When K4AuCuP2 [C2/m] is calculated with SCAN (remark: doubtful: it includes the strain energy of another functional's geometry), the formation energy is -0.55 eV/atom.
We ran r2SCAN+D3(BJ)-ATM on the neutral As vacancy (site 3 of 3) in rhombohedral Al7P2As3Sb2 [R3m] (periodic cell with 56 atoms) (remark: doubtful: the moment doesn't fit the electron count, so bands are partly filled on this k-mesh) and found that its cell spin magnetic moment is 0.702 μ_B and its maximum site-projected spin moment is 0.066 μ_B.
We ran PBEsol+DMFT on NbB4 [C2/m] and found that its max. long-lived d moment (PM state) is 0.074 μ_B, its largest unscreened (instantaneous) d-shell local moment is 1.686 μ_B and its m*/m_band is 1.071.
We ran r2SCAN+SOC on rhombohedral Zr5C4 (10-11) [R-3m] (film 11.5 angstroms in thickness) (remark: doubtful: it includes the strain energy of another functional's geometry) and found that its surface energy is 3.22 J/m^2.
We ran r2SCAN on tetragonal MnRu5Al4 (110) [P4/mmm] (film 6.3 angstroms in thickness) and found that its vacuum work function is 4.77 eV.
When rhombohedral LuH2Br [R-3m] is calculated with r2SCAN+D3(BJ), the average volume per atom is 14.5 Å^3/atom.
We ran HSE06 on the neutral Ag vacancy in Heusler ScAg2In (64-atom simulation cell, with respect to the elemental phases) (remark: doubtful: it includes the strain energy of another functional's geometry) and found that its ΔE_f is 0.64 eV.
When rhombohedral VSnO2 (11-20) [R-3m] (film 9.1 angstroms in thickness) is calculated with HSE03 (remark: doubtful: this k-mesh is coarse for a metal), the vacuum work function is 3.90 eV.
We ran PBEsol on a neutral Rh-on-Ti antisite in MgTi2Rh3 [P4/mmm] (24-atom cell, from the pure elements) and found that its ΔE_f is 1.45 eV.
When a neutral In vacancy (next to 9 In) in CoIn8 [P31m] (27-atom cell) is calculated with r2SCAN, the mean density of states in a window of roughly ±0.4 eV centred on E_F is 0.557 states/eV per atom.
We ran optPBE-vdW on rhombohedral Sc4AgIn2Ga (10-10) [R-3m] (film 7.0 angstroms in thickness) and found that its mean density of states in a window of roughly ±0.2 eV centred on E_F is 0.951 states/eV per atom.
When tetragonal Au8Ge (110) [I4/mmm] (film 6.2 angstroms in thickness) is calculated with PBEsol, the surface energy is 1.12 J/m^2.
We ran SCAN+rVV10 on an atomically thin sheet of monoclinic HfPt2S3Se3 [Cm] (number of layers: 1) (remark: doubtful: it includes the strain energy of another functional's geometry) and found that its formation energy is -0.78 eV/atom.
When Fe replacing Al (next to 1 C and 3 N) in rhombohedral Al8C3N4 [R-3m] (1/24 substitution) is calculated with PBEsol, the mean density of states in a window of roughly ±0.4 eV centred on E_F is 0.120 states/eV per atom, the spin polarisation near the Fermi level is 26.28 %, the cell spin magnetic moment is 4.744 μ_B and the maximum site-projected spin moment is 3.367 μ_B.
We ran r2SCAN on the neutral Sr vacancy (16-fold site) in monoclinic Sr3Zn2Al7 [C2/m] (periodic cell with 36 atoms) and found that its mean radial shift ⟨Δr⟩ of the defect's first neighbours (negative if inward) is -0.038 Å and its maximum host-atom displacement is 0.174 Å.
We ran HSEsol on monoclinic Au5Zn2Ga2 [C2/m] and found that its mean density of states in a window of roughly ±0.2 eV centred on E_F is 0.232 states/eV per atom.
We ran r2SCAN on GaAl2B2As5 [R3m] and found that its lattice parameter a is 3.768 Å, its c lattice constant is 46.71 Å, its density ρ is 4.511 g cm⁻³, its average nearest-neighbor distance ⟨d_NN⟩ is 2.239 Å and its minimum nearest-neighbour distance is 2.063 Å.
We ran SG4 on the neutral Cu vacancy (site 1 of 6) in trigonal Ag2Cu3In [P3m1] (periodic cell with 48 atoms) and found that its mean density of states in a window of roughly ±0.4 eV centred on E_F is 0.321 states/eV per atom.
When tetragonal RuZn3 [I4/mmm] is calculated with PBEsol, the calculated band gap is 0.00 eV.
When trigonal TlPtAsO6 [P312] is calculated with SevenNet-l3i5 (machine-learned potential), the min. optical phonon freq. at Γ (imag. as negative) is 97.01 cm⁻¹.
When BaSrMgS2I2 [I4mm] is calculated with PBEsol, the formation energy is -1.87 eV/atom.
We ran PBEsol on Pb replacing Sn in rhombohedral AgSn2Sb [R-3m] (1/14 substitution) and found that its energy of substitution is 0.18 eV.
When tetragonal Pt2Pd3Cu [P4/mmm] is calculated with PBEsol, the mean density of states in a window of roughly ±0.4 eV centred on E_F is 1.342 states/eV per atom, the arithmetic mean of the Voigt and Reuss shear moduli is 67.89 GPa, the E_Hill is 185.1 GPa, the elastic constant C11 is 340.9 GPa, the elastic constant C12 is 144.4 GPa and the elastic constant C13 is 199.1 GPa.
We ran HSE06 on hexagonal cesium bromide (11-20) [P6_3/mmc] (film 12.4 angstroms in thickness) and found that its conduction band minimum below the vacuum level is 1.15 eV.